First-principles data

At the r²SCAN+rVV10//rev-vdW-DF2 level, the decomposition of SiH3Cl* to SiH3* + Cl* over Ni/Si-terminated NiSi(111) in the presence of coadsorbed CH2CHCH2 (1.7 nm⁻²) (1.16 nm² cell) (remark: the same calculation in rev-vdW-DF2 missed its lab check on clean surfaces' barriers) shows a reaction barrier measured from the adsorbed reactant of 0.19 eV, an Ea of the reverse step, with the products adsorbed apart as the reference of 1.51 eV and an ETS relative to the gas-phase reactant of -0.43 eV.